Calculated properties

Calculations on Co2AlB [Fm-3m] with r²SCAN yield an E_form of -0.1 eV/atom.
With r²SCAN+rVV10, we obtain for CsFeCu3As2 [P21/m] an E_form of -0.2 eV/atom.